Simulation summary

- Ga3RuMg3Ge2 (space group P-62m): rVV10 mean density of states in a window of roughly ±0.2 eV centred on E_F 0.345 states/eV per atom
- Ca2Cl3F (space group Pmn21): HSE06+BSE electron–hole binding energy of the lowest direct excitonic state 0.994 eV, real part of the complex refractive index at 589 nm with excitonic effects 1.839